r²SCAN shifted to the HSE06 gap run on hexagonal LaP3O9·3H2O (P-6, no. 174) finished: refractive index at long wavelengths = 1.56, electronic permittivity = 2.43, refractive index at 589 nm = 1.57, birefringence at long wavelengths = 0.050, birefringence at 589 nm = 0.051, Abbe number = 85
r²SCAN+rVV10 shifted to the HSE06 gap run on triclinic C15H12N4O2 (P-1, no. 2) finished: refractive index at long wavelengths = 1.98, electronic permittivity = 3.93, refractive index at 589 nm = 2.17, birefringence at long wavelengths = 0.827, birefringence at 589 nm = 1.181, onset of direct absorption at 1 per μm = 2.86 eV
r²SCAN+rVV10 shifted to the HSE06 gap run on orthorhombic Na3Ba2SrAs2P (Amm2, no. 38) finished: refractive index at long wavelengths = 2.74, electronic permittivity = 7.50, refractive index at 589 nm = 3.37, birefringence at long wavelengths = 0.006, birefringence at 589 nm = 0.139, onset of direct absorption at 1 per μm = 1.75 eV
r²SCAN shifted to the HSE06 gap run on monoclinic KNpN2 (C2/m, no. 12) finished: refractive index at long wavelengths = 2.26, electronic permittivity = 5.11, refractive index at 589 nm = 2.37, birefringence at long wavelengths = 0.624, birefringence at 589 nm = 0.699, Abbe number = 11